First-principles data

* SrRuSi$_2$ [P2$_1$/m]: r2SCAN+rVV10 volume 19.1 Å³ per atom
* Pt7Ge [Fm-3m], neutral Pt-on-Ge antisite, 32-atom cell: r²SCAN density of states within about 0.4 eV of the Fermi level 1.121 states/eV per atom
* PtPd3Al3Ge [R3]: GGA-PBEsol density of states within about 0.4 eV of the Fermi level 0.265 states/eV per atom
* BaZn$_3$P$_3$ [Pm$\bar{3}$n], neutral P antisite on the Zn site, simulation box of 28 atoms: r²SCAN density of states within about 0.4 eV of the Fermi level 0.118 states/eV per atom
* HfNb$_2$VN$_4$ [P3m1], neutral N-site vacancy (next to 3 Hf, 1 N and 3 V), 32-atom simulation cell, with respect to the elemental phases: WC (remark: doubtful: it includes the strain energy of another functional's geometry) formation energy 3.33 eV
* Ba$_2$Sr$_2$Bi$_2$S [I4/mmm]: LDA volume 37.6 Å³ per atom
* ScHfZr$_6$ [Amm2], neutral Sc-site vacancy, simulation box of 32 atoms: r²SCAN mean outward shift of the defect site's first shell of neighbours -0.020 Å, largest shift of a host atom 0.052 Å
* ScZn$_2$Ga [P4/mmm]: MACE-MPA-0 (machine-learned potential) bulk modulus 88 GPa
* ZrRuPdGa [I$\bar{4}$m2], (100) surface, 4.2 Å thin film: GGA-PBEsol computed band gap 0.00 eV
* Nb2W5 [R-3m]: GGA-PBEsol (remark: without LO-TO splitting) highest zone-center phonon 245 cm⁻¹
* SiSn [Fmmm], (001) surface, H-terminated 11.0 Å slab: r2SCAN+SOC ionization energy 4.20 eV
* TiCrP [P$\bar{6}$2m]: GGA-PBEsol computed band gap 0.00 eV
* Sc2IrAl [P4/mmm], (110) surface, 9.3 Å film: BEEF-vdW surface energy 1.48 J/m²
* ZrS$_2$Br$_2$ [P$\bar{1}$]: MGGAC (remark: doubtful) electron effective mass 2.83 electron masses
* MnFe$_2$Ni$_3$ [P4/mmm], Cu atom occupying a Ni lattice site (site 3 of 4), dopant: Cu, 16.7%: WC density of states within about 0.4 eV of the Fermi level 0.994 states/eV per atom, spin polarisation near the Fermi level -0.41 %, net spin moment of the cell 15.88 μB, largest spin moment on one atom 2.608 μB
* SrS2 [C2/c], neutral Sr vacancy, 24-atom cell, Sr-rich: r2SCAN+D3(BJ)-ATM formation energy 7.16 eV
* Sc2N [I41/amd], (001) surface, 9.5 Å film: LDA density of states within about 0.2 eV of the Fermi level 0.971 states/eV per atom
* NbGaF$_6$ [R$\bar{3}$], Zr atom occupying a Nb lattice site, 1 out of 4: GGA-PBEsol largest spin moment on one atom 0.131 μB
* low-cristobalite AlPO4 [C2221], (110) surface, 10.2 Å film: GGA-PBEsol surface energy 0.92 J/m²
* CaMgAgGa [F$\bar{4}$3m], (110) surface, 12.2 Å thin film: HSEsol (remark: doubtful: it includes the strain energy of another functional's geometry) surface energy 0.78 J/m²
* HfTi$_4$MoSi$_4$ [P4/m]: mBEEF formation energy -0.69 eV per atom
* Ba$_2$Ag$_2$AsSb [P$\bar{6}$m2]: GGA-PBEsol formation energy -0.79 eV per atom
* zinc silicate [I$\bar{4}$2m], (100) surface, 7.1 Å thin film: HSE ionization energy 8.88 eV
* Ni$_2$Se$_3$ [R$\bar{3}$]: HSE computed band gap 0.00 eV
* Ta$_2$W$_2$Mo$_3$P$_7$ [P3m1], neutral W antisite on the Mo site (site 2 of 3), simulation box of 56 atoms: HSE (remark: doubtful) density of states within about 0.4 eV of the Fermi level 0.279 states/eV per atom
* GdPd$_4$In [F$\bar{4}$3m]: SevenNet-0 (machine-learned potential) bulk modulus 128 GPa
* Zr$_5$Ge$_3$ [Fmmm], Si atom occupying a Ge lattice site (9-fold site), 1 out of 12: r²SCAN lattice constant a 10.03 Å, lattice constant b 10.03 Å, lattice constant c 12.54 Å, mean distance from the doped site to its 9 nearest neighbours 2.763 Å, change in volume per atom -0.291 %
* Mg$_2$CuAl [P4mm], (110) surface, 6.4 Å thin film: GGA-PBEsol computed band gap 0.00 eV
* Cd2OSe [Cmc21], (110) surface, 3.6 Å film: HSE computed band gap 2.93 eV
* wolframite-type iron(II) molybdate, (110) surface, 10.7 Å thin film: GGA-PBEsol work function 5.38 eV
* W$_2$RuAl$_5$ [P4/mmm], Ga atom occupying an Al lattice site (next to 8 Al and 4 W), 1 out of 20: r²SCAN lattice constant a 3.795 Å, lattice constant c 8.216 Å, mean distance from the doped site to its 12 nearest neighbours 2.785 Å, change in volume per atom 0.061 %
* RuIr5 [P4/mmm], (110) surface, 5.7 Å film: mBEEF (remark: doubtful) density of states within about 0.2 eV of the Fermi level 1.232 states/eV per atom